Simulation summary

Mn2CoPd3 (Cmmm, #65) by optB88-vdW => density of states within about 0.2 eV of the Fermi level 0.840 states/eV per atom, spin polarisation near the Fermi level -50.10 %, largest spin moment on one atom 3.784 μB
TaWN2 (P-6m2, #187), biaxial ε∥ = -1.2%, (0001) plane by LDA => density of states within about 0.2 eV of the Fermi level 0.378 states/eV per atom, mean Fermi velocity 5.976 10⁵ m/s, energy relative to the unstrained cell 7.816 meV/atom, mean in-plane stress, positive in tension -9.866 GPa
Co4Al3Ge (Pmmm), -3% uniaxial strain along [001] by WC => density of states within about 0.2 eV of the Fermi level 0.500 states/eV per atom, largest spin moment on one atom 0.000 μB, energy relative to the unstrained cell 1.547 meV/atom, uniaxial stress, positive in tension -2.336 GPa
NbGe2 (I4/mmm, #139), biaxial ε∥ = +0.75%, (001) plane by HSE06 => density of states within about 0.2 eV of the Fermi level 0.257 states/eV per atom, mean Fermi velocity 8.376 10⁵ m/s, energy relative to the unstrained cell 1.820 meV/atom, mean in-plane stress, positive in tension 2.639 GPa
TiMo3 (R-3m), +3% biaxial strain in the (11-20) plane, other dimensions held by PBEsol => density of states within about 0.2 eV of the Fermi level 0.863 states/eV per atom, mean Fermi velocity 4.960 10⁵ m/s, energy relative to the unstrained cell 40.11 meV/atom, mean in-plane stress, positive in tension 13.53 GPa
CeRuSbO (P4/nmm, #129) by PBEsol => density of states within about 0.2 eV of the Fermi level 1.754 states/eV per atom, spin polarisation near the Fermi level 70.33 %, shear modulus (Hill average) 49.68 GPa, Young's modulus (Hill average) 127.8 GPa, elastic constant C11 179.2 GPa, elastic constant C12 91.65 GPa
OsAl2B2 (P4/mbm, #127), lattice fixed to that of FeAl2B2 by r²SCAN => density of states within about 0.2 eV of the Fermi level 0.223 states/eV per atom, shear modulus (Hill average) 181.1 GPa, Young's modulus (Hill average) 461.8 GPa, elastic constant C11 785.5 GPa, elastic constant C12 191.4 GPa, elastic constant C13 166.4 GPa
V3Pd2Pt (P4/mmm, #123), +2.4% uniaxial deformation along [110], cell otherwise fixed by HSE06 => density of states within about 0.2 eV of the Fermi level 0.566 states/eV per atom, energy relative to the unstrained cell 7.977 meV/atom, uniaxial stress, positive in tension 7.567 GPa
Sc5Ni (C2/m, #12), at a pressure of 2 GPa by PBEsol => density of states within about 0.2 eV of the Fermi level 1.280 states/eV per atom
CuAuSn (I4/mmm, #139), ε_[100] = +2.4%, uniaxial by r2SCAN+SOC => density of states within about 0.2 eV of the Fermi level 0.294 states/eV per atom
IrCoPb2 (P4/mmm, #123) by rSCAN => density of states within about 0.2 eV of the Fermi level 0.558 states/eV per atom, mean Fermi velocity 4.578 10⁵ m/s, spin polarisation near the Fermi level -21.23 %, largest spin moment on one atom 1.686 μB
KCaNb2O6 (Cmmm), +1.5% shear strain between [010] and [001] by PBEsol => density of states within about 0.2 eV of the Fermi level 0.175 states/eV per atom, energy relative to the unstrained cell 0.669 meV/atom, shear stress 1.143 GPa